ωB97X-D3(BJ) gives the first-order saddle point on the gas-phase addition pathway from MoOF4 + H2 to MoH(OH)F4 (reaction path with 2S+1 = 1) a H-H distance (breaking bond) of 1.16 Å, a H-H Mayer bond order (breaking bond) of 0.28, a Mo-H distance (forming bond) of 1.83 Å, a Mo-H Mayer bond order (forming bond) of 0.69, a H-O distance (forming bond) of 1.17 Å and a H-O Mayer bond order (forming bond) of 0.48. ωB97X-D3(BJ) gives the transition state of the gas-phase reaction MoH2Cp2 + C6H5OH → MoH(OC6H5)Cp2 + H2 (singlet path; second reactant: a molecular model of a phenolic hydroxyl; surface modeled: an oxidised carbon mask, or a resist) a H-H distance (forming bond) of 0.80 Å and a H-H Mayer bond order (forming bond) of 0.76. ωB97X-D3(BJ) predicts that the reactant complex of the gas-phase oxidative addition RhCl(PF3) + H2 → RhH2Cl(PF3) (triplet) has a H-H distance (bond that the reaction breaks) of 0.78 Å, a H-H Mayer bond order (bond that the reaction breaks) of 0.84, a Rh-H distance (shorter bond that the reaction forms) of 2.16 Å, a Rh-H Mayer bond order (shorter bond that the reaction forms) of 0.15, a Rh-H distance (longer bond that the reaction forms) of 2.18 Å and a Rh-H Mayer bond order (longer bond that the reaction forms) of 0.16. ωB97X-D3(BJ) gives an intermediate of the gas-phase oxidative addition RhCl(PF3)2 + H2 → RhH2Cl(PF3)2 (singlet, with both the old and the new bonds) a H-H distance (bond that the reaction breaks) of 0.81 Å, a H-H Mayer bond order (bond that the reaction breaks) of 0.74, a Rh-H distance (shorter bond that the reaction forms) of 1.82 Å, a Rh-H Mayer bond order (shorter bond that the reaction forms) of 0.25, a Rh-H distance (longer bond that the reaction forms) of 1.83 Å and a Rh-H Mayer bond order (longer bond that the reaction forms) of 0.25. ωB97X-D3(BJ) predicts that an intermediate of the gas-phase oxidative addition Ru(Me-amd)2(CO) + H2 → RuH2(Me-amd)2(CO) (singlet, with both the old and the new bonds; Me-amd: N,N'-dimethylacetamidinate) has a H-H distance (bond that the reaction breaks) of 0.88 Å, a H-H Mayer bond order (bond that the reaction breaks) of 0.59, a Ru-H distance (shorter bond that the reaction forms) of 1.69 Å, a Ru-H Mayer bond order (shorter bond that the reaction forms) of 0.41, a Ru-H distance (longer bond that the reaction forms) of 1.70 Å and a Ru-H Mayer bond order (longer bond that the reaction forms) of 0.39. ωB97X-D3(BJ) predicts that the gas-phase protolysis RhH(CO)4 + N2H4 → Rh(NH2NH)(CO)4 + H2 has a H-H distance (new bond in the second product) of 0.76 Å and a H-H Mayer bond order (new bond in the second product) of 1.00. ωB97X-D3(BJ) predicts that the gas-phase reaction between RuO4 and H2 yielding the addition product RuO2(OH)2 has a H-H distance (broken bond, in the product) of 3.11 Å, a H-H Mayer bond order (broken bond, in the product) of 0.00, a H-O distance (new bond in the product) of 0.97 Å and a Hirshfeld charge on the Ru in the product of 0.89 e. ωB97X-D3(BJ) gives the transition state for gas-phase oxidative addition of H2 to MoBr4 to give MoH2Br4 (reaction path with 2S+1 = 1) a H-H distance (breaking bond) of 2.55 Å, a H-H Mayer bond order (breaking bond) of 0.00, a Mo-H distance (forming bond) of 1.63 Å and a Mo-H Mayer bond order (forming bond) of 0.88. ωB97X-D3(BJ) gives the transition state for gas-phase oxidative addition of H2 to Fe(CO)4 to give FeH2(CO)4 (singlet pathway, elementary step 2 of 2) a H-H distance (bond that the reaction breaks) of 1.07 Å, a H-H Mayer bond order (bond that the reaction breaks) of 0.37, a Fe-H distance (bond that the reaction forms) of 1.54 Å and a Fe-H Mayer bond order (bond that the reaction forms) of 0.52. ωB97X-D3(BJ) predicts that the gas-phase oxidative addition Ru(cymene) + H2 → RuH2(cymene) (cymene: p-cymene) has a H-H distance (broken bond, in the product) of 1.91 Å, a H-H Mayer bond order (broken bond, in the product) of 0.02, a Ru-H distance (new bond in the product) of 1.60 Å, a Ru-H Mayer bond order (new bond in the product) of 0.91 and a Hirshfeld charge on the Ru in the product of 0.25 e. ωB97X-D3(BJ) predicts that an intermediate complex in the gas-phase oxidative addition reaction of IrCl(CO)2 with H2 yielding IrH2Cl(CO)2 (singlet state, old and new bonds both present) has a H-H distance (bond that the reaction breaks) of 0.84 Å, a H-H Mayer bond order (bond that the reaction breaks) of 0.66, a Ir-H distance (bond that the reaction forms) of 1.79 Å and a Ir-H Mayer bond order (bond that the reaction forms) of 0.31. ωB97X-D3(BJ) gives the gas-phase reaction between MoO2I2 and H2 yielding the addition product Mo(OH)2I2 a H-H distance (broken bond, in the product) of 4.23 Å, a H-H Mayer bond order (broken bond, in the product) of 0.00, a H-O distance (new bond in the product) of 0.97 Å, a H-O Mayer bond order (new bond in the product) of 0.93 and a Hirshfeld charge on the Mo in the product of 0.64 e. ωB97X-D3(BJ) gives the reactant complex of the gas-phase protolysis WH2Cp2 + HI → WHCp2I + H2 (singlet) a H-H distance (bond that the reaction forms) of 1.64 Å and a H-H Mayer bond order (bond that the reaction forms) of 0.05. ωB97X-D3(BJ) gives the transition state of the gas-phase oxidative addition Ru(chd)(CO)2 + H2 → RuH2(chd)(CO)2 (singlet path, step 2 of 2; chd: 1,3-cyclohexadiene) a H-H distance (bond that the reaction breaks) of 1.55 Å, a H-H Mayer bond order (bond that the reaction breaks) of 0.13, a Ru-H distance (shorter bond that the reaction forms) of 1.60 Å, a Ru-H Mayer bond order (shorter bond that the reaction forms) of 0.76, a Ru-H distance (longer bond that the reaction forms) of 1.61 Å and a Ru-H Mayer bond order (longer bond that the reaction forms) of 0.74. ωB97X-D3(BJ) predicts that the gas-phase oxidative addition Ru(PhEt) + H2 → RuH2(PhEt) (PhEt: ethylbenzene) has a H-H distance (reacting bond in the second reactant) of 0.76 Å and a H-H Mayer bond order (reacting bond in the second reactant) of 1.00. ωB97X-D3(BJ) predicts that the transition state of the gas-phase protolysis RhH(CO)4 + HI → RhI(CO)4 + H2 (singlet path) has a H-H distance (forming bond) of 0.90 Å and a H-H Mayer bond order (forming bond) of 0.52.